According to revPBE, Cd₂SSe in Cm (remark: doubtful: it includes the strain energy of another functional's geometry) has an energy relative to the Cm order with 44% unlike pairs of 1.153 meV/atom. At the rigid-ion Morse (force field) level, MgZn₂O₃ (magnesium zinc oxide) in Cm (Cm-ordered, unlike-pair fraction 50%) shows an energy relative to the Cm order with 44% unlike pairs of -0.537 meV/atom. At the PBE+D3 level, GaAl2N3 in Cm (Cm order with 39% unlike pairs) (remark: doubtful: it includes the strain energy of another functional's geometry) shows an energy relative to the Cm order with 44% unlike pairs of -0.732 meV/atom.